Simulation summary

Within PBEsol, orthorhombic GeO8Si2Sn (No. 47) (ε_[010] = +2.4%, uniaxial) is found to have a unit-cell parameter a of 2.847 Å, a cell length b of 6.414 Å, a lattice constant c of 6.297 Å, a theoretical density of 5.423 g/cm³, an average nearest-neighbour interatomic distance of 1.851 Å and a smallest first-neighbour distance of oxygen of 1.810 Å.
trigonal MoSe3TeW (No. 156) was studied in PBE+D3(BJ), where its unit-cell parameter a equals 3.334 Å, its lattice constant c equals 12.98 Å, its theoretical density equals 8.565 g/cm³, its average nearest-neighbour interatomic distance equals 2.567 Å, its smallest first-neighbour distance of tungsten equals 2.537 Å and its distance from tungsten to the furthest atom in its first coordination sphere equals 2.711 Å.
Within PBE, tetragonal HfO6Sr2Ti (No. 123) (under an applied pressure of 15 GPa) is found to have a unit-cell parameter a of 5.562 Å, a lattice constant c of 3.964 Å, a theoretical density of 6.737 g/cm³, an average nearest-neighbour interatomic distance of 2.106 Å, a smallest first-neighbour distance of hafnium of 1.982 Å and a distance from hafnium to the furthest atom in its first coordination sphere of 2.024 Å.
In4Sb3P (P-43m) was studied in PBE, where its unit-cell parameter a equals 6.464 Å, its theoretical density equals 5.259 g/cm³ and its average nearest-neighbour interatomic distance equals 2.727 Å.